Within PBEsol, Si incorporated on the As sublattice (SiAs) (site 1 of 2) in Sc₆P₂As₃Sb (P1̄) (1 of 9 replaced) is found to have a substitution energy of 1.9 eV.
A neutral O vacancy (3-fold site) in BiTaO4 (Pnc2) (24-atom cell) was studied in r2SCAN, where its largest host-atom relaxation distance equals 0.427 Å.
A (001) slab of MoNiB₂ (about 13 Å thick, orientation given in the ordered crystal's axes, with iridium in place of the outermost nickel) was studied in PBEsol, where its work function Φ equals 4.9 eV.
Within HSE06, Ag substituting for In in La2InBi5 (Cmmm) (1 in 4) (remark: doubtful) is found to have a substitution energy of 0.1 eV.